DFT results

Q: What does hybrid DFT (HSE06) give for FeCoPdNi(1 1 0) surface (P4mm) (3.6 Å film)?
A: The net spin moment is 1.7 μB per atom.

Task: estimate the MS2 result for the (11-20) surface of Mg2Pb3S3Se2 (R3m) (4.0 Å film) (remark: doubtful: it includes the strain energy of another functional's geometry).
Answer: surface energy 0.3 J/m²

Task: estimate the PET-MAD-S 1.6 (machine-learned potential) result for Zn substituting for Cu in Cu2HgSiS2Te2 (C2) (1 in 8).
Answer: substitutional energy -0.3 eV

Q: What does DFT (r2SCAN) give for NbVN2(1 0 0) surface (Imm2) (5.7 Å film) (remark: doubtful)?
A: The ionization potential (IP) is 4.0 eV.

Task: estimate the DFT (PBEsol) result for Pd5Sn(1 0 0) surface (C2/m) (4.1 Å film).
Answer: surface energy 1.8 J/m²

Task: estimate the r2SCAN+D4 result for a neutral vacancy on the gallium sublattice (site 6 of 7) in InGa7P5As3 (Pm) (32-atom cell).
Answer: theoretical largest energy gap near the Fermi level 1.223 eV and theoretical energy separation between the highest filled and lowest empty states 0.000 eV

Q: What does hybrid DFT (HSE06) give for discandium carbide(10-10) surface (P-3m1) (11.4 Å film)?
A: The electronic DOS in a window of about ±0.2 eV centered on the Fermi energy is 0.651 states/eV per atom.

Q: What does DFT (PBEsol) give for cobalt at the iron position in monoclinic ferric arsenate (1 in 8) (remark: not the ground state)?
A: The substitutional energy is 1.5 eV.

Task: estimate the DFT (r2SCAN) result for a film with its surfaces parallel to the (10-10) planes of Ca3PtAl3Sn2 (about 12 Å thick (on the ordered crystal's own axes)).
Answer: E_vac − EF 3.3 eV

Task: estimate the DFT (PBEsol) result for Mn3V9Si4 (Pm-3m).
Answer: V/N 12 Å3/atom

Q: What does vdW-DF3-opt1 give for copper at the nickel position (4-fold site) in La2RuNi3Si4 (P-4m2) (16.7% Cu)?
A: The electronic DOS in a window of about ±0.4 eV centered on the Fermi energy is 0.537 states/eV per atom.

Task: estimate the TM result for PtPd5(11-20) surface (P-6m2) (8.2 Å film) (remark: doubtful: it includes the strain energy of another functional's geometry).
Answer: surface energy 2.2 J/m²

Task: estimate the DFT (PBEsol) result for a neutral Hf vacancy in Hf2SnGeO8 (C2/m) (36-atom cell).
Answer: total spin magnetic moment of the cell 3.927 μ_B and highest spin moment of any atom 0.418 μ_B

Q: What does DFT (r2SCAN) give for BaSr2O (Fd-3m)?
A: The lattice constant a is 11.14 Å.

Task: estimate the hybrid DFT (HSE06) result for scandium at the manganese position in CrB-type manganese monoboride (1 in 12).
Answer: electronic DOS in a window of about ±0.4 eV centered on the Fermi energy 0.318 states/eV per atom, spin polarization near EF -15.79 %, total spin magnetic moment of the cell 34.73 μ_B and highest spin moment of any atom 3.498 μ_B

Task: estimate the MACE-MPA-0 (machine-learned potential) result for a neutral vacancy on the cobalt sublattice (site 2 of 2) in Co2Pt (Pnma) (24-atom cell, Co-rich).
Answer: formation energy 1.4 eV

Q: What does DFT-LDA give for a neutral vacancy on the sulfur sublattice (next to 3 Zn) in a sheet of zinc indium sulfide (28-atom cell)?
A: The total spin magnetic moment of the cell is 0.000 μ_B and the highest spin moment of any atom is 0.000 μ_B.

Task: estimate the optB86b-vdW result for niobium at the germanium position in Fr2GeP2 (Ibam) (25% Nb).
Answer: total spin magnetic moment of the cell 0.960 μ_B and highest spin moment of any atom 0.476 μ_B

Task: estimate the DFT (r2SCAN) result for RuIr2Co(1 0 0) surface (I4/mmm) (3.7 Å film) (remark: doubtful: it includes the strain energy of another functional's geometry).
Answer: surface energy 2.9 J/m²

Task: estimate the DFT (PBEsol) result for LaIr(10-10) surface (P63/mmc) (3.8 Å film).
Answer: E_vac − EF 2.3 eV

Q: What does hybrid DFT (HSE06) give for a neutral oxygen self-interstitial in MgCd3Sn2O8 (Pm) (56-atom cell, from the pure elements)?
A: The formation energy is 1.6 eV.

Task: estimate the PET-OMat-S (machine-learned potential) result for SrRuSn3 (I4mm) (remark: without LO-TO splitting).
Answer: highest phonon wavenumber at q = 0 (without LO–TO splitting) 220 cm-1

Q: What does SevenNet-l3i5 (machine-learned potential) give for PrCu2Ge2 (I4/mmm)?
A: The V/N is 18 Å3/atom.

Q: What does DFT (PBEsol) give for the (11-20) surface of K2MgCoH6 (P-3m1) (8.6 Å film)?
A: The electronic DOS in a window of about ±0.2 eV centered on the Fermi energy is 0.333 states/eV per atom.